{"formula": "Sr2PdAg (110)", "sg": "No. 123", "case": "film thickness 5.3 Å", "xc": "HSE", "remark": "doubtful: it includes the strain energy of another functional's geometry", "E_surf [J m-2]": 0.45}